{"compound": "bare Ru(0001)", "system": "reaction Ru(tmm)(CO)3 → Ru(tmm)(CO)2* + CO* (Ru(tmm)(CO)3 = tricarbonyl(trimethylenemethane)ruthenium) at a full inhibitor layer of acetic acid (bound by AcOH → C2H3O2* + ½ H2; 7.6 per nm²), 1.57 nm² cell, gas at 10 Pa", "method": "transition-state theory on optB88-vdW//r²SCAN+rVV10", "remark": "not checked against measurements; a surface atom is drawn up, over an unknown barrier; from a constrained structure, not a true saddle; its electronic state is in doubt; other bonds change too; the final products' energy is unknown; with estimated vibrations", "log10 of the net rate per site in s⁻¹, ignoring competing reactions (150 °C)": -65.4, "log10 of the net rate per site in s⁻¹, ignoring competing reactions (250 °C)": -53.2, "log10 of the net rate per site in s⁻¹, ignoring competing reactions (350 °C)": -44.8}
{"compound": "unsupported 8-cation-layer Hf0.5Zr0.5O2 (-101) slab cleaved from the monoclinic P21/c phase", "system": "Hf planes alternating with Zr planes, H2O coverage: 1 per 35 Å² cell on each face", "method": "r²SCAN on r²SCAN+rVV10 geometries", "remark": "not checked against measurements; sensitive to the arrangement of H", "magnitude of the difference between its faces' vacuum levels [eV]": 0.00}
{"compound": "MgO", "system": "boron on the magnesium site, ground-state configuration in each charge state", "method": "r2SCAN", "remark": "not checked against measurements", "transition level above valence band (+1/0) [eV]": 4.74, "pressure coefficient of the transition level's height above the valence band (+1/0) [meV/GPa]": -6, "pressure coefficient of the transition level's depth below the conduction band (+1/0) [meV/GPa]": 67}
{"compound": "Mo_Pt defect 1.0 Å beneath the Si-terminated (011) surface of PtSi", "system": "shortest axis b, longest axis c", "method": "r²SCAN+rVV10 on rescaled rev-vdW-DF2 geometries", "remark": "the same calculation in rev-vdW-DF2 missed its lab check on pure metals", "substitution energy (Mo taken from solid Mo, Pt returned to solid Pt) [eV]": 1.44, "segregation energy (from the like site 4.0 Å deep, negative if this site is favored) [eV]": 0.50}
{"compound": "isolated system of one neutral boron atom and one neutral calcium atom", "system": "most stable electronic state found, E = 0 for the dissociated atoms", "method": "scalar-relativistic r²SCAN", "remark": "not checked against measurements", "interaction energy (1.4 Å apart) [eV]": 4.987, "interaction energy (1.5 Å apart) [eV]": 3.338, "interaction energy (1.6 Å apart) [eV]": 2.133, "interaction energy (1.8 Å apart) [eV]": 0.067, "interaction energy (2 Å apart) [eV]": -1.092, "interaction energy (2.2 Å apart) [eV]": -1.530}
{"compound": "Si3N4 on the polar faces of GaN", "system": "N atom (bonded to 3 Si at 1.68 to 1.71 Å; 3.6 Å into the amorphous Si3N4 from the interface at the N face (000-1) of GaN) in a stack", "method": "r²SCAN ΔSCF on HSE06 geometries", "remark": "atoms' shifts narrowly missed their lab check; one small model of the interface; includes this model's interface dipole", "core-level N 1s binding-energy shift (relative to the mean line inside the GaN) [eV]": -0.18}
{"compound": "isolated system of one neutral nickel atom and one neutral rhenium atom", "system": "lowest-energy spin-unrestricted solution found", "method": "scalar-relativistic Hartree-Fock", "remark": "unlike r2SCAN's", "net number of unpaired spins (0.35 Å apart)": 3, "net number of unpaired spins (0.4 Å apart)": 3, "net number of unpaired spins (1.8 Å apart)": 7, "net number of unpaired spins (2 Å apart)": 7}
{"compound": "amorphous HfO2 surface bearing 6.7 OH groups per nm²", "system": "reaction O-H* + Hf(OtBu)4 → O-Hf(OtBu)3* + tBuOH (Hf(OtBu)4 = tetrakis(tert-butoxo)hafnium) at a full inhibitor layer of butylphosphonic acid (bound by BuPO3H2 + OH* → PC4H10O3* + H2O; 3.3 per nm²), less one molecule per cell,, surface cell area 1.19 nm², p = 10 Pa", "method": "transition-state theory on rev-vdW-DF2//r²SCAN+rVV10", "remark": "not checked against measurements; a surface atom is drawn up, over an unknown barrier; an unconfirmed saddle; crowded by its periodic images; one patch of a glass that a learned potential made; the separated products may be too high; with estimated vibrations", "log10 of the net rate per site in s⁻¹, ignoring competing reactions (150 °C)": -5.8, "log10 of the net rate per site in s⁻¹, ignoring competing reactions (250 °C)": -5.0, "log10 of the net rate per site in s⁻¹, ignoring competing reactions (350 °C)": -4.4}
{"compound": "distorted, bare (100) slab of cubic TaN", "system": "surface Ta atom (bonded to 5 N, and to N of the adsorbate; 0.5 Å below the adsorbate-free surface's top heavy atom) beside reacted SiMe3(NHSiMe3) (split into C3H10NSi (on Ta) and C3H9Si (on Ta)), at a coverage of 0.65/nm²", "method": "RPBE ΔSCF on r²SCAN+rVV10 geometries", "remark": "its lab check passed, but had no case like this; the thin slab distorts; the surface is metastable, as it has a lower form; the slab is probably too thin, so it may be 0.4 eV off; its calibration, in a metal, may not carry over; other products may be lower", "core-level Ta 4f7/2 binding energy (from the Fermi level, calibrated to one measured line) [eV]": 23.93}
{"compound": "amorphous InGaZnO_x (In/Ga/Zn molar ratio 4/1/1)", "system": "In atom (bonded to 5 O; 3.63 Å from the defect) at an O vacancy (charge 0; the missing O was bonded to 4 In; nearest metals In at 1.7 Å, In at 1.9 Å, In at 2.4 Å, In at 2.7 Å and In at 3.5 Å)", "method": "r2SCAN", "remark": "such values missed their lab check, which had only other elements; a learned potential made the glass", "quadrupole coupling C_Q of ¹¹⁵In [MHz]": 326, "field-gradient asymmetry η": 0.33}
{"compound": "gas-phase reaction TiCl3(NMe2) → TiCl2(NMe2) + Cl", "method": "CCSD(T)//PBE0-D3(BJ)", "bond dissociation enthalpy at 298 K [kJ/mol]": 405.9}
{"compound": "the reaction NiCp(NO)(g) + 2/3 Si3H8(g) → NiSi2(s) + 1/3 CpH(g) + 2/3 C2H2(g) + HCN(g) + CO(g) + 3 H2(g)", "method": "r²SCAN+rVV10//rev-vdW-DF2", "remark": "this method missed its lab check, putting depositions too far uphill", "electronic reaction energy [eV]": 0.23, "reaction free energy with each gas at 1 bar (200 °C) [eV]": -2.78, "reaction free energy with each gas at 1 bar (300 °C) [eV]": -3.33, "reaction free energy with each gas at 1 bar (400 °C) [eV]": -3.89}